Calculated properties

## a-InGaZnO (In:Ga:Zn = 1:3:2), Ga atom (bonded to 4 O; 3.69 Å from the defect) at interstitial H (charge -1; as H on metal; nearest metals Ga at 1.6 Å, Zn at 1.8 Å, Ga at 3.1 Å, In at 3.2 Å and Ga at 3.3 Å)
r²SCAN results
remark: such values missed their lab check; a learned potential made the glass; usually not the lowest form at this charge
quadrupole interaction constant C_Q of the ⁷¹Ga nucleus: 14.5 MHz
asymmetry parameter of the nuclear quadrupole interaction: 0.77